DFT results

| Crystal | Space group | Functional | Result |
|---|---|---|---|
| Ga₄InSn₂ | C2/c, #15 | r2SCAN | electrons per atom (filled shells, Ga 4p) 2.0; band centre from the Fermi level (filled shells, Ga 4p) -3.32 eV; electrons per atom (filled shells, Sn 5s) 1.3; band centre from the Fermi level (filled shells, Sn 5s) -7.03 eV; electrons per atom (filled shells, Sn 5p) 2.4; band centre from the Fermi level (filled shells, Sn 5p) -3.08 eV |
| AgBr₆Cs₂Y | Fm-3m, #225 | r2SCAN+rVV10 | bulk modulus 28 GPa |
| As₃PtSe₄Y₈ | R-3m, #166 | r2SCAN | magnetic moment 0.04 μB/atom |
| Br₆MnV₂ | C2/m, #12 | r2SCAN+U+rVV10 | electron effective mass 2.00 m_e |
| Pt₃Yb | Pm-3m, #221 | r2SCAN | nearest neighbours (Yb–Pt) 2.88 Å |
| ZnSb₂O₆ (zinc antimonate) | P4₂/mnm, #136 | r2SCAN | mean Bader basin volume (Zn) 8.5 Å³; mean Bader basin volume (Sb) 9.0 Å³; mean Bader basin volume (O) 12.6 Å³ |
| GaMg₂Pd₄Sn | R-3m, #166 | r2SCAN | absorption of a small sphere in water (400 to 700 nm) 35 μm²/μm³; absorption of a small sphere in water (700 to 1350 nm) 1.8 μm²/μm³ |
| AgHg2PO4 | Pbam | r2SCAN | formation energy -1.31 eV/atom |